Computed values

According to MS1, Zr substituting for Fe (next to 8 Fe) in D03 Fe3Ga (space group Fm-3m) (1 in 24) (remark: doubtful: it includes the strain energy of another functional's geometry) has a substitution energy of -0.2 eV.
According to MS1, S substituting for O (5-fold site) in Sr2MgTeO6 (space group C2/m) (1 in 24) (remark: doubtful: it includes the strain energy of another functional's geometry) has a substitution energy of 4.0 eV.
At the PBEsol level, a Sc atom occupying a Ti lattice site (Sc_Ti) (8-fold site) in Ti5Sb3 (space group P63/mcm, no. 193) (1 in every 20 substituted) shows a substitution energy of 0.0 eV.
At the SevenNet-l3i5 (machine-learned potential) level, Mn substituting for Fe in FePt2Ni (space group P4mm) (1 in 8) (remark: doubtful: it relaxed to a cell whose proportions differ from the given one's by over 8%) shows a substitution energy of -0.4 eV.
According to r2SCAN+D3(BJ), an As atom occupying a S lattice site (As_S) (site 3 of 3) in Mo3TaS6Se2 (space group P-6m2, no. 187) (1 in every 18 substituted) has a substitution energy of 1.9 eV.
At the r2SCAN level, a Ga atom occupying a Hg lattice site (Ga_Hg) in SnHgNa2Se4 (space group I-4, no. 82) (1 in every 4 substituted) shows a substitution energy of -0.3 eV.
According to optB88-vdW, a substitutional Se dopant (Se_B) (7-fold site) in alpha-rhombohedral B (1 in every 48 substituted) (remark: doubtful: it includes the strain energy of another functional's geometry) has a substitution energy of 5.2 eV.
At the optB88-vdW level, a Re atom occupying a Pt lattice site (Re_Pt) in PtTe (space group R-3m, no. 166) (1 in every 14 substituted) (remark: doubtful: it includes the strain energy of another functional's geometry) shows a substitution energy of 2.1 eV.
According to PBEsol, Cl substituting for F in CsHF (space group C2/m) (1 in 8) has a substitution energy of 1.5 eV.
At the r2SCAN level, a Ba atom occupying a La lattice site (Ba_La) (14-fold site) in Sn2RhLa (space group C2/m, no. 12) (1 in every 8 substituted) shows a substitution energy of 0.7 eV.
At the optB88-vdW level, an Au atom occupying a Zn lattice site (Au_Zn) in orthorhombic ZnGeN2 (space group Pna21, no. 33) (1 in every 8 substituted) (remark: doubtful: it includes the strain energy of another functional's geometry) shows a substitution energy of 4.1 eV.
At the PBEsol level, a Si atom occupying an As lattice site (Si_As) in luzonite Cu3AsS4 (1 in every 4 substituted) shows a substitution energy of -2.0 eV.